DFT results

formula, symmetry, functional, V/N [Å³ per atom]
Gd2CoSn4, Amm2, r²SCAN, 24.1
Ni3Rh2Ga8, No. 65, r²SCAN, 14.7
Ba6As3O, No. 36, r²SCAN+rVV10, 38.1
V4Sn2CN, P-3m1, r²SCAN, 13.6
Mg4RhGa, No. 140, r²SCAN, 19.2
InZr3S6, No. 11, r²SCAN, 21.6
Ca2Zn4Ga3Ge, P-4m2, r²SCAN, 18.9
SrCuMg(PO4)2, No. 2, r²SCAN+U, 11.6
Cs3Sc3NpS8, No. 166, r²SCAN+rVV10, 27.5
Tl4PaSe4, No. 12, r²SCAN+rVV10, 30.6
NaCu4F8, No. 12, r²SCAN, 14.2
Ti5Co4Ga, P4/mmm, r²SCAN, 13.8
Yb4Ni2C5, No. 25, r²SCAN, 13.8
HgSc2Se4, No. 227, r²SCAN+rVV10, 25.4
Y5ZnSi2, No. 140, r²SCAN, 25.0
LiInBr2, No. 62, r²SCAN+rVV10, 27.2